First-principles data

Task: estimate the r²SCAN ΔSCF on r²SCAN+rVV10 geometries result for a surface O atom (bonded to Si, and to Zr of the adsorbate; accepting 2 H bonds from O; 0.4 Å below the adsorbate-free surface's top heavy atom; one of 2 alike) beside reacted Zr(NMe2)4 (turned into C8H26N4Zr (with H2 from the slab, on O)) on amorphous SiO₂ with 4.1 OH groups/nm² (coverage 0.69 per nm²) (remark: its lab check passed, but had no case like this; one small patch, and a learned potential made the glass; the surface is metastable, as it has a lower form; other products may be lower).
Answer: core-level O 1s binding energy (from the vacuum level of the adsorbate-free surface, calibrated to one measured line) 536.03 eV, core-level O 1s binding-energy shift (relative to the substrate's own line) -2.17 eV, initial-state part of the O 1s shift (relative to the substrate's own line) -1.43 eV and final-state (screening) part of the O 1s shift (relative to the substrate's own line) -0.74 eV